Computed values

compound & space group & case & functional & remark & result \\
\hline
HfZr2TiSi4 & Pm & -1% uniaxial strain along [001] & PET-OMat-S (machine-learned potential) & - & V/N 16.8 Å^3/atom \\
InGa$_2$P$_3$ & Cm & +2.25% uniaxial strain along [100] & GGA-PBEsol & - & electron effective mass 0.10 mₑ \\
Ga$_2$TeSe & P-6m2 & at 4 GPa & PBE+D3(BJ) & - & V/N 24.6 Å^3/atom \\
NaScZn4As4 & P2/m & - & GGA-PBEsol & doubtful & arithmetic mean of the Voigt and Reuss shear moduli 34.88 GPa; E$_{Hill}$ 88.99 GPa; Poisson's ratio (Hill) 0.275; aggregate compressional wave velocity V$_P$ 4.534 km/s; polycrystalline shear wave velocity 2.524 km/s; Debye temperature (elastic) 313.2 K \\
InScN$_2$ & P4/mmm & - & WC & doubtful & hole effective mass (harmonic mean over directions) 0.521 mₑ \\
PbSnAs$_2$ & R3m & - & PET-OMat-S+D3(BJ) (machine-learned potential) & - & V/N 33.8 Å^3/atom \\
LiScF$_4$ & R-3m & - & GGA-PBEsol & - & V/N 11.0 Å^3/atom \\
InGaBiI & P6$_3$mc & - & GGA-PBEsol & - & E$_f$ -0.09 eV/atom \\
TaNbP$_2$ & C2 & C2 order & PET-OMat-S (machine-learned potential) & - & K$_0$ 198 GPa \\
Al$_2$PAs & P-4m2 & - & GGA-PBE & - & V/N 22.1 Å^3/atom \\
Ga$_4$TeSe$_2$S & R3m & - & r²SCAN+D4 & doubtful: it includes the strain energy of another functional's geometry & E$_f$ -0.60 eV/atom \\
Fe$_8$Co$_7$Ni & P4/mmm & - & GGA-PBE & - & lattice constant a 2.847 Å; length of lattice vector c 22.64 Å; theoretical density 8.307 g/cm^3; ⟨d$_{NN}$⟩ 2.458 Å; shortest center-to-vertex distance in the Co coordination polyhedron 2.446 Å; distance from cobalt to the furthest atom in its first coordination sphere 2.465 Å \\